Calculated properties

CuLiSnTe3 (space group P21/m, no. 11) was studied in vdW-DF2, where its density of states within about 0.4 eV of the Fermi level equals 0.255 states/eV per atom. AuBiTe (space group C2/c, no. 15) was studied in mBEEF, where its calculated band gap equals 0.24 eV.